Calculated properties

Formula  Symmetry  System  Method  Result
SrPtIn2(001) slab  Cmcm, No. 63  7.9 Å film  PBEsol  average nearest-neighbor distance 2.809 Å; film thickness t from the outermost nuclear positions 6.796 Å; shortest interatomic distance 2.726 Å
BaMgGe(100) slab  P4/nmm, No. 129  11.6 Å film  PBEsol  average nearest-neighbor distance 2.959 Å; film thickness t from the outermost nuclear positions 9.431 Å; shortest interatomic distance 2.674 Å
ruthenia (RuO2)  Pa-3, No. 205  (001) slab, 7.2 Å film  PBEsol  average nearest-neighbor distance 1.904 Å; film thickness t from the outermost nuclear positions 6.125 Å; shortest interatomic distance 1.839 Å
W6Mo(110) slab  C2/m, No. 12  13.0 Å film  PBEsol  average nearest-neighbor distance 2.645 Å; film thickness t from the outermost nuclear positions 11.96 Å; shortest interatomic distance 2.524 Å
NbSiAs  -  (100) slab, about 10 Å thick, with Sn for the outermost As  PBEsol  average nearest-neighbor distance 2.581 Å; thickness d from the bottommost to the topmost atom 9.111 Å; shortest interatomic distance between a substituted site and the remainder of the film 2.868 Å
NbW2S6  Cm  sheet, 2 layers  PBE+D3(BJ)  average nearest-neighbor distance 2.415 Å; thickness d from the bottommost to the topmost atom 9.042 Å; average spacing between neighboring layers 5.914 Å
CaBaS2  R-3m  (11-20) surface, 4.2 Å film  PBEsol  average nearest-neighbor distance 2.714 Å; film thickness t from the outermost nuclear positions 2.252 Å; shortest interatomic distance 2.642 Å
ZrNbSi2  R-3m  (11-20) surface, 5.6 Å film  PBE  average nearest-neighbor distance 2.538 Å; film thickness t from the outermost nuclear positions 4.048 Å; shortest interatomic distance 2.454 Å
TiNbAlC  P-6m2  (11-20) surface, 6.1 Å film  PBEsol  average nearest-neighbor distance 2.215 Å; film thickness t from the outermost nuclear positions 4.526 Å; shortest interatomic distance 1.998 Å
PbCaO2  Pmma  (100) surface, 4.9 Å film  PBE  average nearest-neighbor distance 2.241 Å; film thickness t from the outermost nuclear positions 2.662 Å; shortest interatomic distance 2.179 Å
GaAlO3  R-3  (0001) surface, 4.4 Å film  PBEsol  average nearest-neighbor distance 1.807 Å; film thickness t from the outermost nuclear positions 2.760 Å; shortest interatomic distance 1.785 Å
baddeleyite-type NbNO  P21/c  (001) surface, 7.6 Å film  PBEsol  average nearest-neighbor distance 1.927 Å; film thickness t from the outermost nuclear positions 7.243 Å; shortest interatomic distance 1.885 Å